copper monoxide (P4/nmm)
functional: DFT-r2SCAN
remark: doubtful: it includes the strain energy of another functional's geometry
energy relative to the I4/mmm structure: 45.63 meV/atom

Ta2O5 (Cmmm)
functional: DFT-PBE
remark: doubtful: it includes the strain energy of another functional's geometry
energy relative to the I4/mmm structure: -110.9 meV/atom

diniobium pentoxide (Pbam)
functional: LAK
remark: doubtful: it includes the strain energy of another functional's geometry
energy relative to the I4/mmm structure: -79.35 meV/atom

silicon(IV) oxide (P6₂22)
functional: PBE+D3
remark: doubtful: it includes the strain energy of another functional's geometry
energy relative to the I4/mmm structure: -23.59 meV/atom